DFT results

Formula  Space group  Case  Method  Result
orthorhombic rubidium potassium aluminum fluoride (RbKAl2F8)  Cmmm  -  PBE+D3  calculated widest DOS gap near the Fermi level EF 7.158 eV; calculated E_LUMO − E_HOMO 7.158 eV
Sn3C2Ge  P3m1  (11-20) surface, 3.8 Å film  DFT-PBEsol  ionization potential (IP) 4.7 eV